Computed values

crystal, case, functional, remark, result
"otherwise H-covered Si(001)-2×1, with its top layer of Ge", "band of the rock of BH2 bonded to two Ge (mixed with the twist of BH2 bonded to two Ge; one mode per cell) at the reacting site after the step B2H6(g) → BH3* + BH3(g) (at the two atoms of one dimer (bare Ge and bare Ge)), 2.4 nm² cell", GGA-PBEsol, "not checked against measurements; the product may have lower forms; rough, from few k-points", "infrared intensity per cell, sum of the two in-plane polarizations 170 km/mol"
amorphous SiO2 surface with 4.1 OH groups per nm², "band of the O-H stretch of hydrogen-bonded OH bonded to Si (the higher in wavenumber of 2 such; 2 modes per cell), simulation cell of 1.5 nm²", rev-vdW-DF2, "not checked against measurements; one small patch, and a learned potential made the glass", out-of-plane IR intensity per cell 21 km/mol
β-Si3N4(0001) with 6.0 NH2 and 6.0 NH per nm², "band of the antisymmetric N-H stretch of NH2 bonded to Si (one mode per cell) at the reacting site after the step N-H* + MoF6 → N-MoF5* + HF, 1.5 nm² cell", GGA-PBEsol, not checked against measurements; the product may have lower forms, out-of-plane IR intensity per cell 3.4 km/mol